First-principles data

crystal, symmetry, method, result
TlAgCd2F8, Pmmm, r²SCAN, ε2^inter(3 eV) 0.12; ε2^inter(5 eV) 1.1
Nb2VB6, P6/mmm, r²SCAN, ε2^inter(3 eV) 8.4; ε2^inter(5 eV) 9.4
Sr5Mg4In, P4/mmm, r²SCAN, ε2^inter(3 eV) 4.9; ε2^inter(5 eV) 1.7
SrCa3Pt8, R3m, r²SCAN, ε2^inter(0.5 eV) 59; ε2^inter(0.75 eV) 29; ε2^inter(1 eV) 24; ε2^inter(1.25 eV) 26; ε2^inter(1.5 eV) 33; ε2^inter(2 eV) 16